Calculated properties

We ran LAK + Landauer transport on the W-decorated (001) Σ5 twist GB in BCC Mo (substitutional (Mo replaced), solute loading 2.01 atoms per nm²) (remark: the same calculation in r2SCAN missed its lab check on pure metals' clean boundaries; the solute hardly binds there; the solute's site lies off the boundary plane; may not be converged) and found that its segregation-induced change in GB specific resistance is 0.020 fΩ m², its resistance-area product is 1.21 fΩ m², its electron reflection coefficient R (mean) is 59.2 % and its area-normalized Landauer conductance is 0.4884 ×10¹⁵ S/m².

We ran PBEsol + Landauer transport on interstitial C at the Σ75 (3 -4 0)/(2 -11 10) 52.2° asymmetric grain boundary in CsCl-type NiAl (position 1 in the MLIP stability order of 108 sites (most stable = 1), coverage of 0.81 solute atoms per nm²) (remark: the same calculation in r2SCAN missed its lab check on pure metals' clean boundaries; may depend on the cell's size; may not be converged) and found that its segregation-induced change in GB specific resistance is 0.051 fΩ m², its resistance-area product is 0.740 fΩ m², its average electron reflection coefficient, incident from the (3 -4 0) grain is 43.1 %, its average electron reflection coefficient, incident from the (2 -11 10) grain is 43.6 % and its area-normalized Landauer conductance is 0.5858 ×10¹⁵ S/m².

When B at the (11-22)[1-100] symmetric tilt grain boundary in hcp Ru (interstitial, 1.06 solute atoms per nm²) is calculated with PBEsol + Landauer transport (remark: the same calculation in r2SCAN missed its lab check on pure metals' clean boundaries; may not be converged), the segregation-induced change in GB specific resistance is 0.001 fΩ m², the resistance-area product is 0.395 fΩ m², the electron reflection coefficient R (mean) is 39.8 % and the area-normalized Landauer conductance is 1.007 ×10¹⁵ S/m².

When the fcc Cu Σ5(001) twist GB with P solute (substitutional (Cu replaced), solute loading 1.56 atoms per nm²) is calculated with PBEsol + Landauer transport (remark: the same calculation in r2SCAN missed its lab check on pure metals' clean boundaries; the solute changed the boundary's structure; may not be converged), the segregation-induced change in GB specific resistance is 0.139 fΩ m², the resistance-area product is 0.299 fΩ m², the electron reflection coefficient R (mean) is 24.9 % and the area-normalized Landauer conductance is 0.8332 ×10¹⁵ S/m².

When Ni segregated at the fcc Rh Σ5 (310)[001] symmetric tilt GB (substitutional (Rh replaced), solute loading 4.38 atoms per nm²) is calculated with PBEsol + Landauer transport (remark: the same calculation in r2SCAN missed its lab check on pure metals' clean boundaries; the functionals differ widely on the added resistance; what a magnetic solute adds depends strongly on the functional; the functionals differ on the solute's moment; may not be converged; its magnetic state is unsure), the segregation-induced change in GB specific resistance is -0.040 fΩ m², the resistance-area product is 0.503 fΩ m², the electron reflection coefficient R (mean) is 54.2 % and the area-normalized Landauer conductance is 1.077 ×10¹⁵ S/m².

When Ag on the Al site at the Σ3 (112)[1-10] symmetric tilt grain boundary of CsCl-type RuAl (solute coverage of 4.59 nm⁻²) is calculated with r2SCAN + Landauer transport (remark: this method missed its lab check on pure metals' clean boundaries; a lower, rearranged form isn't counted; the solute changed the boundary's structure; may not be converged), the segregation-induced change in GB specific resistance is 0.591 fΩ m², the resistance-area product is 1.25 fΩ m², the electron reflection coefficient R (mean) is 63.0 % and the area-normalized Landauer conductance is 0.5056 ×10¹⁵ S/m².